{"compound": "conversion of HOCl and SiH(OH)(SiH3)2 to HCl and SiH(OH)(SiH3)(OSiH3) in an aqueous medium", "system": "undissociated species, c = 1 mol/L, pure H2O as implicit solvent only", "method": "PBE0-D3(BJ)/SMD//B3LYP-D4", "remark": "checked against only a few measurements", "G(products) − G(reactants) at 25 °C [kJ mol⁻¹]": -416.5}
{"compound": "aqueous transformation of the reactants H2O and Sc(OH)2(NHScF2(H2O))(H2O) into the products Sc(OH)2(NH2)(H2O) and ScF2(OH)(H2O)", "system": "undissociated species, c = 1 mol/L, pure H2O as implicit solvent only", "method": "ωB97M-V/C-PCM//B3LYP-D4", "remark": "checked against only a few measurements", "G(products) − G(reactants) at 25 °C [kJ mol⁻¹]": -48.9}